Computed values

DFT (LDA) run on Co3Fe3Ga2Ir2 [No. 99] finished: net magnetic moment μ = 1.35 μ_B/atom
DFT (LDA) run on FeHSe2 [No. 58], (100) plane strained biaxially by +1.5% finished: net magnetic moment μ = 0.18 μ_B/atom
PBE+U run on MnNaO2 [No. 2], (001) plane strained biaxially by -1.2% finished: net magnetic moment μ = 0.00 μ_B/atom
DFT (PBEsol) run on CoPt2Rh [No. 12] finished: net magnetic moment μ = 0.74 μ_B/atom
HSE06@PBE run on Ba2LaO6Ru [No. 2], uniaxially strained by +1% along [100] finished: net magnetic moment μ = 0.30 μ_B/atom
DFT (PBE) run on GaGe2V [No. 156] (remark: doubtful) finished: net magnetic moment μ = 0.02 μ_B/atom
PBE+U run on K2V2O5F2 [C2/c] finished: net magnetic moment μ = 0.00 μ_B/atom
DFT (PBE) run on AlFe3O6 [No. 146] finished: net magnetic moment μ = 0.50 μ_B/atom